Simulation summary

1. α-cristobalite SiO2(101) with 4.9 single silanols per nm², band of the torsion of OH bonded to Sn (one mode per cell) at the reacting site before the step Sn-O-H* + HfCl4 → Sn-O-HfCl3* + HCl (earlier: SnCl4 binds at O-H and loses Cl as HCl, then H2O replaces the grafted group's Cl with OH, releasing HCl (three times)), 1.6 nm² cell: DFT-PBEsol (remark: not checked against measurements; less sure, as it couples to atoms that were held; rough, from few k-points) IR intensity per cell summed over both in-plane directions 10 km/mol
2. amorphous Ga-Zn oxide (Ga:Zn = 5:1), Ga atom (with a share of the trapped electrons; neighbours O at 1.91, 1.91 and 1.92 Å; nearest metal Zn at 2.48 Å; 1.78 Å from the defect) at an O vacancy holding one H (charge -1; as H on metal; the missing O was bonded to 2 Ga and 2 Zn; nearest metals Zn at 1.6 Å, Ga at 1.8 Å, Ga at 2.1 Å, Zn at 2.2 Å and Ga at 3.2 Å): HSE06 on r2SCAN geometries (remark: such values missed their lab check; a learned potential made the glass; metals trap two of the electrons) ⁷¹Ga quadrupole coupling C_Q (eQV_zz/h) -25.0 MHz, η (EFG) 0.80
3. In₂O₃ (amorphous), O atom (bonded to 4 In; 3.65 Å from the defect) (the lower in shift of 2 such) at interstitial H (charge -1; as a hydroxyl; nearest metals In at 2.5 Å, In at 2.6 Å, In at 2.6 Å, In at 2.7 Å and In at 3.0 Å): DFT (r2SCAN) (remark: not checked against measurements; a learned potential made the glass; it may ionize in a larger cell; metals trap two of the electrons, and in HSE06 such forms are almost never as stable as charge +1; includes a lasting rearrangement of the glass; without the cell's charged background, about 0.2 eV higher per unit of positive charge; with the core hole its sign may differ) ΔEB(O 1s, initial state) with respect to the pristine-film O average 0.16 eV, initial-state contribution to the O 1s binding energy shift, referenced to the same atom with no defect present 0.11 eV
4. hydroxylated monoclinic ZrO2(-111), with 4.5 bridging OH per nm², reaction O-Zr(NEt2)3* + H2O → O-Zr(NEt2)2(OH)* + HNEt2 (co-reactant's ligand exchange; following O-H* + Zr(NEt2)4 → O-Zr(NEt2)3* + HNEt2; the grafted Zr is bonded to two O of the surface), 1.33 nm² cell: HSE06-D3(BJ)//r2SCAN+rVV10 (remark: r2SCAN+rVV10 missed its lab check on barriers; other bonds change too; the barrier may be largely the molecule's release from another site) reverse activation energy relative to the adsorbed products 0.94 eV
5. the gas-phase protolysis SnHCl + H2 → SnH2 + HCl: PW6B95-D3(BJ)//ωB97X-D3(BJ) H(products) − H(reactants) at 298 K 129.5 kJ mol⁻¹
6. amorphous HfO2 on monolayer MoS2, O atom (bonded to 1 H at 0.97 Å and 2 Hf at 2.10 to 2.17 Å; bonded to the added H; 1.1 Å into the amorphous HfO2 from the interface) at Cl on S's site with added H (charge +1; spin moment 1 μB; 0.6 Å into the monolayer MoS2 from the interface) in a stack: PBEsol ΔSCF on HSE06+D3(BJ) geometries (remark: atoms' shifts narrowly missed their lab check; one small model of the interface; the mean of any spin-split line) ΔEB(O 1s) referenced to the average line position inside the a-HfO₂ layer without the defect 1.45 eV
7. clean β-Si₃N₄(101̄0) surface, surface Si atom (bonded to 3 N; 0.2 Å below the adsorbate-free surface's top heavy atom) beside reacted BCl3 (split into BCl2 (on N) and Cl (on Si)), coverage 0.76 × 10¹⁴ cm⁻²: r2SCAN on r2SCAN+rVV10 geometries (remark: other products may be lower) Bader charge on Si in the ground state 2.97 e, atoms-in-molecules (AIM) charge on Si with the core vacancy present and its charge counted 2.81 e
8. Pt_Ni defect 0.1 Å beneath the Ni/Si-terminated (010) surface of NiSi, indices refer to a cell with b < a < c: rev-vdW-DF2 Pt height above the topmost atoms of the clean surface 0.08 angstrom, Pt displacement from the ideal lattice site 0.18 angstrom, distance from the platinum atom to its nearest silicon neighbor 2.36 angstrom, distance from the platinum atom to its nearest nickel neighbor 2.70 angstrom, QTAIM charge of Pt -1.14 e, largest shift in a host atom's position 0.21 angstrom